First-principles data

We ran GGA-PBEsol on MoVN2 (Pmm2) and found that its V/N is 9 Å³ per atom.
We ran PET-OMat-S (machine-learned potential) on ordered Hf0.4Zr0.2Ti0.4N (Cm) ((010)-plane biaxial strain: +1.2%) and found that its strain energy per atom is 5.109 meV/atom and its half-trace of the in-plane stress tensor (compression negative) is 5.989 GPa.
When GeF2 (P41212) is calculated with GGA-PBEsol (remark: without LO-TO splitting), the maximum zone-center phonon frequency (no LO-TO splitting) is 494 cm-1.
When Pb2OS (P-4m2) is calculated with rVV10, the V/N is 24 Å³ per atom.
When ordered Fe2In0.5Al0.5B2 (Cmmm) is calculated with WC (remark: not the ground state), the magnetization M is 0.5 μB per atom.
When a sheet of ordered HfNI0.5Br0.5 is calculated with HSE06@PBE, the calculated lowest direct bandgap is 3.226 eV.
When K2PO3F (Pnma) (+2.4% strain along the [100] axis, no transverse cell relaxation) is calculated with GGA-PBEsol, the electron effective mass m* is 0.53 m_e.
We ran CHGNet 0.3.0 (machine-learned potential) on Sr2TiMnO6 (P4/mmm) (remark: not the ground state) and found that its lowest zone-center optical phonon frequency (negative if imaginary) is -58.44 cm-1.
When HgNiC2O6 (R-3) is calculated with PBE+U, the V/N is 11 Å³ per atom.
When NbW3S7Se (Cm) (+1% uniaxial strain along [100]) is calculated with vdW-DF2, the average DOS within approximately ±0.4 eV of the Fermi level is 0.238 states/eV per atom.
When MnCo7 (Pmm2) is calculated with MACE-MPA-0 (machine-learned potential), the formation energy from the elements is 0.0 eV atom⁻¹.
We ran GGA-PBE on a sheet of CdI2 and found that its ionization potential is 6.4 eV.
When KSrFe4As4 (C2/m) is calculated with GGA-PBEsol, the formation energy from the elements is -0.4 eV atom⁻¹.
When Fe3CoNi (Fmm2) (-3.6% biaxial strain in the (100) plane, other dimensions held) is calculated with GGA-PBEsol, the average nearest-neighbor distance is 2.352 angstrom, the shortest bond length from Co to its first coordination sphere is 2.358 angstrom and the longest Co–X distance (X = first-shell neighbor) is 2.368 angstrom.
We ran r2SCAN meta-GGA on ordered Mg0.25Cd0.25Zn0.5O (Pm) (sheared by +1.5% between the [100] and [010] axes) and found that its average nearest-neighbor distance is 1.993 angstrom, its shortest bond length from Mg to its first coordination sphere is 1.976 angstrom and its longest Mg–X distance (X = first-shell neighbor) is 2.007 angstrom.
We ran GGA-PBEsol on 4H-SiC ((10-10)-plane biaxial strain: -1.5%) (remark: doubtful) and found that its strain energy per atom is 8.912 meV/atom.
When Hf3Ge3N8 (R3) is calculated with SevenNet-0 (machine-learned potential), the formation energy from the elements is -0.7 eV atom⁻¹.
When SnSSe (P3m1) (10% unlike-species pairs, P3m1 ordering) is calculated with PBE+D3(BJ), the formation energy from the elements is -0.5 eV atom⁻¹.
When a sheet of WTe2 (biaxially strained in plane by -0.75%) is calculated with r2SCAN meta-GGA, the average DOS within approximately ±0.2 eV of the Fermi level is 0.123 states/eV per atom, the strain energy per atom is 1.874 meV/atom and the average in-plane stress σ_2D (+ tensile, − compressive) is -1.087 N/m.
When Fe2Pt3Co3 (P4mm) is calculated with GGA-PBEsol, the formation energy from the elements is -0.1 eV atom⁻¹.
We ran EAM (force field) on Ti3CuAl2 (P2/m) ((001)-plane biaxial strain: +2%) and found that its strain energy per atom is 6.484 meV/atom and its half-trace of the in-plane stress tensor (compression negative) is 2.951 GPa.
When ordered GaSe0.25S0.75 (P3m1) is calculated with GW (G₀W₀@PBEsol), the calculated band-gap energy is 2.2 eV.
When molybdomenite (PbSeO3) ((001)-plane biaxial strain: -0.8%) is calculated with rVV10, the calculated lowest direct bandgap is 2.759 eV. When unstrained PbSeO3 (P21/m) is measured, the band gap is 3.17 eV.
We ran LDA+U on ScIn3 (Pm-3m) (on the lattice of LaIn3) and found that its Fermi-surface average of v_F is 6.011 10⁵ m/s.